First-principles data

Q: What does PET-OMAD-S+D3(BJ) (machine-learned potential) give for monoclinic Cd6SeS3Te2 (space group C2, monoclinic) (+3.6% [100]/[010] shear strain)?
A: The softest optical mode frequency at q = 0 (negative if unstable) is 30.92 cm⁻¹.

Task: estimate the PET-MAD-S 1.6 (machine-learned potential) result for Y4CSeS2 (space group P2/m).
Answer: softest optical mode frequency at q = 0 (negative if unstable) 109.5 cm⁻¹

Task: estimate the PBEsol result for rhombohedral Mg2AsH (space group R-3m, rhombohedral).
Answer: softest optical mode frequency at q = 0 (negative if unstable) -357.2 cm⁻¹

Task: estimate the PBEsol result for InAl2P2As (space group P3m1) (+4.5% biaxial strain in the (10-10) plane).
Answer: softest optical mode frequency at q = 0 (negative if unstable) 57.59 cm⁻¹, mean phonon thermal conductivity κ_ph at a temperature of 300 K 16.55 W/(m·K), lattice thermal conductivity κ_⊥ (normal to c) at room temperature 19.86 W/(m·K), κ_L along the c axis at room temperature 9.955 W/(m·K) and isotopically pure lattice thermal conductivity κ_pure at room temperature, averaged over x, y and z 16.57 W/(m·K)

Task: estimate the SOGGA result for In2Ga3P4Sb (space group R3m).
Answer: softest optical mode frequency at q = 0 (negative if unstable) 36.71 cm⁻¹

Task: estimate the PET-OMat-S+D3(BJ) (machine-learned potential) result for Li2YLuSeS3 (space group Pm).
Answer: softest optical mode frequency at q = 0 (negative if unstable) 68.41 cm⁻¹

Q: What does PBEsol give for tetragonal TiZn2Si (space group P4/mmm, tetragonal) (-1% isotropic strain within the (001) plane)?
A: The softest optical mode frequency at q = 0 (negative if unstable) is 159.7 cm⁻¹.

Task: estimate the r2SCAN result for hexagonal MoCo5 (space group P-62m, hexagonal) (remark: doubtful).
Answer: softest optical mode frequency at q = 0 (negative if unstable) 140.9 cm⁻¹

Task: estimate the HSEsol+SOC result for chalcopyrite ZnGeP2 (+1% isotropic strain within the (110) plane).
Answer: softest optical mode frequency at q = 0 (negative if unstable) 101.1 cm⁻¹

Task: estimate the LDA result for GeSe2 (space group I4/mcm) (remark: doubtful: differences from other cells or methods may come from unequal k-meshes, smearings or other settings).
Answer: softest optical mode frequency at q = 0 (negative if unstable) -56.13 cm⁻¹

Task: estimate the r2SCAN result for tetragonal LiMgLaPd2 (space group I-4m2, tetragonal).
Answer: softest optical mode frequency at q = 0 (negative if unstable) 81.64 cm⁻¹

Q: What does PET-MAD-S 1.6 (machine-learned potential) give for monoclinic In2Mg (space group C2/m, monoclinic)?
A: The softest optical mode frequency at q = 0 (negative if unstable) is 57.41 cm⁻¹.

Q: What does HISS give for orthorhombic CsBaBr3 (space group Pnma, orthorhombic)?
A: The softest optical mode frequency at q = 0 (negative if unstable) is 16.47 cm⁻¹.

Task: estimate the PBEsol result for trigonal Ta5ZrC3 (space group P3m1, trigonal).
Answer: softest optical mode frequency at q = 0 (negative if unstable) 29.02 cm⁻¹

Task: estimate the PET-OMAD-S (machine-learned potential) result for monoclinic ordered Hf0.25Zr0.75Al (space group Cm, monoclinic).
Answer: softest optical mode frequency at q = 0 (negative if unstable) 32.26 cm⁻¹

Q: What does PET-OMat-S+D3(BJ) (machine-learned potential) give for antiperovskite Ca3SnO (+1.5% isotropic strain within the (110) plane)?
A: The softest optical mode frequency at q = 0 (negative if unstable) is 107.4 cm⁻¹.